Computed values

* a-SiO2 with an OH site density of 4.1 sites/nm², tris(acetylacetonato)ruthenium adsorbed on a full inhibitor layer of acetic acid (bound by AcOH + OH* → C2H3O2* + H2O; 3.4 per nm²), 1.45 nm² supercell: transition-state theory on r²SCAN+rVV10 (remark: not checked against measurements; crowded by its periodic images; one patch of a glass that a learned potential made; the slab has a lower form; with estimated vibrations) Arrhenius activation energy Ea,des for desorption of the intact molecule, T = 250 °C 1.16 eV, log10 of the frequency factor for molecular desorption in s⁻¹ at 250 °C 19.3, log10 of the molecular desorption rate constant in s⁻¹ at 150 °C 5.4, log10 of the molecular desorption rate constant in s⁻¹ at 250 °C 8.1, log10 of the molecular desorption rate constant in s⁻¹ at 350 °C 9.9